Computed values

With r²SCAN-D4//rev-vdW-DF2, we obtain for solid Pb(C12H28NP2Te2)2 (C12H28NP2Te2 has SMILES CC(C)P(=[Te])(N=P([Te-])(C(C)C)C(C)C)C(C)C) (molecular solid, space group: C2/c, formula units per primitive cell: 4) (remark: the same calculation in rev-vdW-DF2 missed its lab check on differences between like compounds) a magnitude of the static lattice energy (vibrations neglected) of 202.3 kJ mol⁻¹, a ΔH<sub>sub</sub>(298 K) estimated as ΔE<sub>static</sub> − 2RT of 197.4 kJ mol⁻¹ and a D4 vdW part of the vibrationless sublimation energy of 141.5 kJ mol⁻¹.